DFT results

At the r2SCAN meta-GGA level, Ga$_{\mathrm{Pt}}$ in platinum telluride PtTe$_2$ (space group P$\bar{3}$m1, No. 164) (1 in 9) shows a density of states within about 0.4 eV of the Fermi energy of 0.342 states/eV per atom. At the TASK level, Ba2SrCa (space group R3m) shows a density of states within about 0.2 eV of the Fermi energy of 0.816 states/eV per atom and a mean Fermi speed of 3.039 10⁵ m/s. According to HISS, the (100) surface of Mo-Ru-Ni compound Mo$_2$RuNi (space group I4/mmm, No. 139) (3.8 Å film) has a theoretical bandgap of 0.0 eV. At the DFT (PBEsol) level, Si substituting for Ga (site 1 of 2) in Mg3Ga (space group R-3m) (1 in 8) shows a density of states within about 0.4 eV of the Fermi energy of 0.376 states/eV per atom. According to DFT (PBEsol), the (101) surface of CaBi2F8 (space group I4/mmm) (10.0 Å film) has an E$_{vac}$ − E$_{VBM}$ of 7.7 eV. According to DFT (PBEsol), the zinc-blende LiCl(110) surface (7.7 Å film) has an E$_{vac}$ − E$_{VBM}$ of 7.6 eV. According to r2SCAN meta-GGA, Br$_{\mathrm{I}}$ (3-fold site) in Zr$_6$CI$_{12}$ (space group R$\bar{3}$, No. 148) (1 in 24) has a substitution energy of -0.6 eV. According to rev-vdW-DF2, WMoSe2Te2 (space group C2/m) has a formation enthalpy of -0.4 eV per atom.